Simulation summary

- HfSiO4 (space group I41/amd), Al on Si's site next to La on Hf's site: HSE06 (remark: the host may rearrange around Al_Si–La_Hf(+1); Al_Si–La_Hf can rearrange into a lower defect) M_tot (q = +1) 1 Bohr magnetons
- rhombohedral AlLaO3, Al vacancy defect paired with H at an interstitial site: HSE06 (remark: a level of v_Al–H_i may be missing) M_tot (q = -2) 0 Bohr magnetons
- C (space group Fd-3m), As on C's site next to As on C's site: HSE06 (remark: As_C–As_C(-2) is lower with its parts further apart) M_tot (q = -2) 0 Bohr magnetons